[HSE06] h-BN [P63/mmc], pair made of N-site C and N-site C (C(N)–C(N)), at the measured lattice, charge +1, spin 1/2, about C2v symmetry, nucleus: B with 3 N at 1.44 Å, 3.9 Å from the atom with the most spin (remark: in a test radical the isotropic part was over 25% off the all-electron value): isotropic ¹¹B hyperfine coupling a = -4.14 MHz, axial ¹¹B hyperfine coupling b (A∥ = a + 2b) = 0.79 MHz